Simulation summary

Within r2SCAN meta-GGA, Ga2RhLaSi (No. 44) is found to have a shear modulus of elasticity of 41.1 GPa, a modulus of elasticity of 110 GPa, a Poisson's ratio of 0.33, a calculated density of 7.31 g/cm3, a hydrostatic bulk modulus of 109 GPa and a universal anisotropy index A^U of 0.12. Within r2SCAN+rVV10, C8H8DyNO9 (No. 2) is found to have a shear modulus of elasticity of 11.4 GPa, a modulus of elasticity of 30.8 GPa, a Poisson's ratio of 0.35, a calculated density of 2.61 g/cm3, a hydrostatic bulk modulus of 30.7 GPa and a universal anisotropy index A^U of 7.6. Within r2SCAN meta-GGA, AuMg2Sr (No. 63) is found to have a shear modulus of elasticity of 20.7 GPa, a modulus of elasticity of 52.6 GPa, a Poisson's ratio of 0.27, a calculated density of 5.29 g/cm3, a hydrostatic bulk modulus of 37.6 GPa and a universal anisotropy index A^U of 0.67. Within r2SCAN meta-GGA, Al8Mg3Ca (No. 156) is found to have a shear modulus of elasticity of 30.2 GPa, a modulus of elasticity of 78.5 GPa, a Poisson's ratio of 0.30, a calculated density of 2.38 g/cm3, a hydrostatic bulk modulus of 65.8 GPa and a universal anisotropy index A^U of 0.03. samarium hydroxide sulfate (Sm(SO4)(OH)) (No. 14) was studied in r2SCAN meta-GGA, where its shear modulus of elasticity equals 38.9 GPa, its modulus of elasticity equals 103 GPa, its Poisson's ratio equals 0.32, its calculated density equals 4.91 g/cm3, its hydrostatic bulk modulus equals 93.0 GPa and its universal anisotropy index A^U equals 1.9. Within r2SCAN meta-GGA, TlNaK2O3 (No. 14) is found to have a shear modulus of elasticity of 18.1 GPa, a modulus of elasticity of 46.9 GPa, a Poisson's ratio of 0.30, a calculated density of 4.49 g/cm3, a hydrostatic bulk modulus of 38.6 GPa and a universal anisotropy index A^U of 0.50. MgZnTe2 (Pmc21) was studied in r2SCAN+rVV10, where its shear modulus of elasticity equals 16.9 GPa, its modulus of elasticity equals 45.0 GPa, its Poisson's ratio equals 0.33, its calculated density equals 4.66 g/cm3, its hydrostatic bulk modulus equals 44.4 GPa and its universal anisotropy index A^U equals 0.24. Within r2SCAN meta-GGA, MgInGaS4 (I-4) is found to have a shear modulus of elasticity of 20.7 GPa, a modulus of elasticity of 52.6 GPa, a Poisson's ratio of 0.27, a calculated density of 3.39 g/cm3, a hydrostatic bulk modulus of 38.6 GPa and a universal anisotropy index A^U of 1.3. Within r2SCAN meta-GGA, Hf2NbFe (P4/mmm) is found to have a shear modulus of elasticity of 57.3 GPa, a modulus of elasticity of 151 GPa, a Poisson's ratio of 0.32, a calculated density of 11.7 g/cm3, a hydrostatic bulk modulus of 138 GPa and a universal anisotropy index A^U of 0.50. ThCr2Si2-type Co2SmP2 was studied in r2SCAN meta-GGA, where its shear modulus of elasticity equals 104 GPa, its modulus of elasticity equals 251 GPa, its Poisson's ratio equals 0.20, its calculated density equals 7.70 g/cm3, its hydrostatic bulk modulus equals 139 GPa and its universal anisotropy index A^U equals 0.40. Within r2SCAN meta-GGA, CrSc6Te2 (No. 189) is found to have a shear modulus of elasticity of 40.9 GPa, a modulus of elasticity of 102 GPa, a Poisson's ratio of 0.24, a calculated density of 4.70 g/cm3, a hydrostatic bulk modulus of 65.8 GPa and a universal anisotropy index A^U of 0.39. Within r2SCAN meta-GGA, GdOHSe (No. 11) is found to have a shear modulus of elasticity of 27.9 GPa, a modulus of elasticity of 73.1 GPa, a Poisson's ratio of 0.31, a calculated density of 6.05 g/cm3, a hydrostatic bulk modulus of 62.3 GPa and a universal anisotropy index A^U of 1.3.